First-principles data

r2SCAN+rVV10 gives the reaction Si-Si + NH3 → Si-NH2 + H-Si of one molecule with one Si-Si bond in a-SiC:H (42 at.% H, Si40C44H60) (at one 2.33 Å bond picked as typical, with the attacked Si bonded to 1 H, 1 C and 2 Si, and the leaving Si to 3 C and 1 Si at angles of 99°, 103° and 114° to the bond, in the product) (remark: the glass is a bond-switching model; other bonds change too) a Bader charge on Si at the site of attack of 2.10 e, a net Bader charge on the departing Si of 2.71 e, a Bader charge of the nitrogen from the molecule of -1.57 e and a Bader charge on the transferred H atom of -0.76 e.

r2SCAN+rVV10 predicts that the reaction Si-O + H2O → Si-OH + H-O of one molecule with one Si-O bond in amorphous SiO2 (at one 1.65 Å bond picked for a low product, with the attacked Si bonded to 4 O, and the leaving O to 2 Si at an angle of 157° to the bond, at the transition state) (remark: a learned potential made the glass) has a Bader charge on Si at the site of attack of 3.26 e, a net Bader charge on the departing O of -1.56 e, a Bader charge of the oxygen from the molecule of -1.44 e and a Bader charge on the transferred H atom of 0.69 e.

r2SCAN+rVV10 gives the reaction Si-O + H2O → Si-OH + H-O of one molecule with one Si-O bond in amorphous ZrSiO4 network (at one 1.67 Å bond picked for a low transition state, with the attacked Si bonded to 4 O, and the leaving O to 1 Si and 2 Zr at angles of 98° and 105° to the bond, in the product) (remark: a learned potential made the glass) a Bader charge on Si at the site of attack of 3.22 e, a net Bader charge on the departing O of -1.33 e, a Bader charge of the oxygen from the molecule of -1.48 e and a Bader charge on the transferred H atom of 0.67 e.

r2SCAN+rVV10 gives the reaction Si-H + H2S → Si-SH + H2 of one molecule with one Si-H bond in hydrogenated amorphous silicon carbon nitride (SiCN:H) with 39 at.% H (model composition Si36N22C28H54) (at one 1.49 Å bond picked as typical, with the attacked Si bonded to H at 1.49, N at 1.73, N at 1.78 and C at 1.95 Å, and the leaving H to 1 Si, in the product) (remark: the glass is a bond-switching model) a Bader charge on Si at the site of attack of 2.87 e and a Bader charge of the sulfur from the molecule of -0.71 e.

r2SCAN+rVV10 predicts that the reaction Si-C + H2O → Si-OH + H-C of one molecule with one Si-C bond in amorphous silicon oxycarbide with 9% C and no H (modelled as Si42C10O64) (at one 1.89 Å bond picked as typical, with the attacked Si bonded to 3 O and 1 C, and the leaving C to 4 Si at angles of 107°, 114° and 117° to the bond, in the product) (remark: the glass is a bond-switching model) has a Bader charge on Si at the site of attack of 3.24 e, a net Bader charge on the departing C of -2.12 e, a Bader charge of the oxygen from the molecule of -1.48 e and a Bader charge on the transferred H atom of 0.01 e.

r2SCAN+rVV10 predicts that the reaction Si-CH3 + HCl → Si-Cl + CH4 of one molecule with one Si-CH3 bond in amorphous carbon-doped silicon oxide (SiCOH) with a methyl/Si molar ratio of one third (represented by Si30C10O55H30) (before exposure to the molecule, at one typical 1.83 Å bond joining the target Si (neighbors: 3 O, 1 C) to the leaving C (neighbors: 3 H, 1 Si, angles to this bond 109°, 111° and 112°)) (remark: the glass is a bond-switching model) has a Bader charge on Si at the site of attack of 3.16 e and a net Bader charge on the departing C of -0.74 e.

r2SCAN+rVV10 gives the reaction Si-O + H2 → Si-H + H-O of one molecule with one Si-O bond in amorphous SiOCN with 11% H (modelled as Si40O40N18C10H14) (at one 1.68 Å bond picked for a low transition state, with the attacked Si bonded to 2 O, 1 N and 1 C, and the leaving O to 2 Si at an angle of 153° to the bond, at the transition state) (remark: the glass is a bond-switching model) a Bader charge on Si at the site of attack of 2.96 e, a net Bader charge on the departing O of -1.50 e, an AIM charge on the attacking hydrogen atom from the reactant molecule of -0.54 e and a Bader charge on the transferred H atom of 0.46 e.

r2SCAN+rVV10 gives the reaction Si-O + NH3 → Si-NH2 + H-O of one molecule with one Si-O bond in organosilicate glass (SiCOH) with one methyl group to each Si (modelled as Si22C22O33H66) (at one 1.63 Å bond picked for a low transition state, with the attacked Si bonded to 3 O and 1 C, and the leaving O to 2 Si at an angle of 140° to the bond, at the transition state) (remark: the glass is a bond-switching model) a Bader charge on Si at the site of attack of 3.10 e, a net Bader charge on the departing O of -1.56 e, a Bader charge of the nitrogen from the molecule of -1.52 e and a Bader charge on the transferred H atom of 0.54 e.

r2SCAN+rVV10 predicts that the reaction Si-O + HBr → Si-Br + H-O of one molecule with one Si-O bond in amorphous Si2N2O (at one 1.6 Å bond picked as typical, with the attacked Si bonded to 3 O and 1 N, and the leaving O to 2 Si at an angle of 145° to the bond, with the molecule beside it, before it reacts) (remark: a learned potential made the glass; other bonds change too) has a Bader charge on Si at the site of attack of 3.22 e, a net Bader charge on the departing O of -1.65 e, a Bader charge of the bromine from the molecule of -0.22 e and a Bader charge on the transferred H atom of 0.18 e.

r2SCAN+rVV10 predicts that the reaction Si-Si + HF → Si-F + H-Si of one molecule with one Si-Si bond in hydrogenated silicon-rich silicon nitride (SRN, a-SiN:H, H atomic fraction 13%) represented by Si52N56H16 (at one 2.33 Å bond picked as typical, with the attacked Si bonded to 3 N and 1 Si, and the leaving Si to 2 N and 2 Si at angles of 102°, 111° and 134° to the bond, before the molecule comes) (remark: the glass is a bond-switching model) has a Bader charge on Si at the site of attack of 2.49 e and a net Bader charge on the departing Si of 1.45 e.

r2SCAN+rVV10 predicts that the reaction Si-C + H2 → Si-H + H-C of one molecule with one Si-C bond in OSG (SiCOH) with a Si-CH2-Si to Si-O-Si ratio of 1:3 (Si32C16O48H32 cell) (reaction product from one 1.88 Å bond picked for low TS energy, with 1 O and 3 C on the attacked Si and 2 H and 2 Si on the leaving C, whose other bonds made 107°, 108° and 117° with the reacting bond) (remark: the glass is a bond-switching model) has a Bader charge on Si at the site of attack of 2.89 e, a net Bader charge on the departing C of -0.67 e, an AIM charge on the attacking hydrogen atom from the reactant molecule of -0.68 e and a Bader charge on the transferred H atom of 0.00 e.

r2SCAN+rVV10 gives the reaction Si-O + NH3 → Si-NH2 + H-O of one molecule with one Si-O bond in non-crystalline SiOₓ of composition x = 1.75 (Si40O70 cell) (at one 1.63 Å bond picked as typical, with the attacked Si bonded to 3 O and 1 Si, and the leaving O to 2 Si at an angle of 147° to the bond, before the molecule comes) (remark: the glass is a bond-switching model) a Bader charge on Si at the site of attack of 2.40 e and a net Bader charge on the departing O of -1.64 e.

r2SCAN+rVV10 gives the reaction Si-CH3 + H2S → Si-SH + CH4 of one molecule with one Si-CH3 bond in organosilica glass (SiCOH) with Si:CH3 = 3:2 (model composition Si27C18O45H54) (reaction product from one 1.84 Å bond picked for low TS energy, with 3 O and 1 C on the attacked Si and 3 H and 1 Si on the leaving C, whose other bonds made 109°, 112° and 112° with the reacting bond) (remark: the glass is a bond-switching model) a Bader charge on Si at the site of attack of 3.14 e and a Bader charge of the sulfur from the molecule of -0.67 e.

r2SCAN+rVV10 predicts that the reaction Si-H + HBr → Si-Br + H2 of one molecule with one Si-H bond in hydrogenated amorphous silicon nitride (SiN:H) with 20% H (modelled as Si44N62H26) (at one 1.48 Å bond picked as typical, with the attacked Si bonded to 2 H and 2 N, and the leaving H to 1 Si, with the molecule beside it, before it reacts) (remark: the glass is a bond-switching model) has a Bader charge on Si at the site of attack of 2.89 e, a net Bader charge on the departing H of -0.62 e, a Bader charge of the bromine from the molecule of -0.28 e and a Bader charge on the transferred H atom of 0.21 e.

r2SCAN+rVV10 predicts that the reaction Si-C + H2O → Si-OH + H-C of one molecule with one Si-C bond in hydrogenated amorphous silicon carbon nitride (SiCN:H) with 21 at.% H (model composition Si46N32C26H28) (at one 1.91 Å bond picked for a low product, with the attacked Si bonded to 2 N and 2 C, and the leaving C to 1 H and 3 Si at angles of 84°, 114° and 122° to the bond, with the molecule beside it, before it reacts) (remark: the glass is a bond-switching model) has a Bader charge on Si at the site of attack of 2.94 e, a net Bader charge on the departing C of -2.09 e, a Bader charge of the oxygen from the molecule of -1.25 e and a Bader charge on the transferred H atom of 0.60 e.

r2SCAN+rVV10 gives the reaction Si-O + H2O → Si-OH + H-O of one molecule with one Si-O bond in amorphous SiO2 containing one OH for every six silicon atoms (simulated as Si36O75H6) (final state, one representative site with initial d(Si–O) = 1.62 Å and ∠Si–O–Si = 131°, attacked Si neighbors 4 O, leaving O neighbors 2 Si) (remark: the glass is a bond-switching model) a Bader charge on Si at the site of attack of 3.27 e, a net Bader charge on the departing O of -1.49 e, a Bader charge of the oxygen from the molecule of -1.45 e and a Bader charge on the transferred H atom of 0.68 e.

r2SCAN+rVV10 gives the reaction Si-O + H2O → Si-OH + H-O of one molecule with one Si-O bond in amorphous MgSiO3 (at one 1.71 Å bond picked for a low product, with the attacked Si bonded to 4 O, and the leaving O to 2 Si and 1 Mg at angles of 112° and 112° to the bond, with the molecule beside it, before it reacts) (remark: a learned potential made the glass; other bonds change too) a Bader charge on Si at the site of attack of 3.22 e, a net Bader charge on the departing O of -1.67 e, a Bader charge of the oxygen from the molecule of -1.39 e and a Bader charge on the transferred H atom of 0.66 e.

r2SCAN+rVV10 predicts that the reaction Si-O + H2O → Si-OH + H-O of one molecule with one Si-O bond in Si32P4O74 model of phosphosilicate glass with one phosphorus atom per eight silicon atoms (at the top of the reaction barrier for one typical 1.6 Å bond, first shell of attacked Si: 4 O, of departing O: 2 Si, starting angle at O 161°) (remark: the glass is a bond-switching model) has a Bader charge on Si at the site of attack of 3.26 e, a net Bader charge on the departing O of -1.50 e, a Bader charge of the oxygen from the molecule of -1.42 e and a Bader charge on the transferred H atom of 0.68 e.

r2SCAN+rVV10 predicts that the reaction Si-F + NH3 → Si-NH2 + HF of one molecule with one Si-F bond in fluorosilicate glass (SiOF) with 7% F (modelled as Si36F8O68) (at one 1.58 Å bond picked for a low transition state, with the attacked Si bonded to F at 1.58, O at 1.60, O at 1.61 and O at 1.62 Å, and the leaving F to Si at 1.58 Å, the 2nd of 2 such, with the molecule beside it, before it reacts) (remark: the glass is a bond-switching model) has a Bader charge on Si at the site of attack of 3.27 e, a net Bader charge on the departing F of -0.86 e, a Bader charge of the nitrogen from the molecule of -1.32 e and a Bader charge on the transferred H atom of 0.46 e.

r2SCAN+rVV10 gives the reaction Si-N + H2O → Si-OH + H-N of one molecule with one Si-N bond in SiBCN glass (H atomic fraction 8%, model stoichiometry Si28B24N54C8H10) (at one 1.72 Å bond picked as typical, with the attacked Si bonded to 3 N and 1 C, and the leaving N to 1 B and 2 Si at angles of 108° and 117° to the bond, at the transition state) (remark: the glass is a bond-switching model; other bonds change too; the attacked bond doesn't fully break) a Bader charge on Si at the site of attack of 3.00 e, a net Bader charge on the departing N of -2.15 e, a Bader charge of the oxygen from the molecule of -1.40 e and a Bader charge on the transferred H atom of 0.49 e.